Q: What does rev-vdW-DF2 give for the band of the symmetric N-C stretch of CH3 bonded to N (2 modes per cell) at the reacting site after the step O-H* + Mo(NMe2)4 → O-Mo(NMe2)3* + HNMe2 on α-cristobalite SiO2(101) with 4.9 single silanols per nm² (1.6 nm² cell) (remark: such values missed their lab check in r2SCAN+rVV10; the product may have lower forms)?
A: The intensity-weighted ⟨ν̃_harm⟩ is 898 cm-1.